Calculated properties

1. ScGaAlN3 [Cc]: r2SCAN computed band gap 3.5 eV
2. sulvanite-type Cu3VTe4 [P-43m]: HSE06 computed band gap 1.1 eV
3. TeSe₂ [C2, monoclinic]: HSE06 with spin-orbit coupling computed band gap 1.4 eV
4. Fe7Ga5Al19 [R-3]: DD-r2SCANH with spin-orbit coupling computed band gap 0.4 eV
5. Gd₃BiMnTi₃O₁₄ [R3̄m, rhombohedral]: r2SCAN computed band gap 2.2 eV
6. Tl₂AgAl₃Si₃O₁₂ [Cc, monoclinic]: DD-RSH-CAM with spin-orbit coupling computed band gap 6.8 eV
7. BeAl₂SiN₄ [I4̄, tetragonal]: HSE06 computed band gap 4.7 eV
8. strontium lutetium oxide (SrLu₂O₄) [Cmcm, orthorhombic]: an optimally tuned hybrid with spin-orbit coupling computed band gap 5.6 eV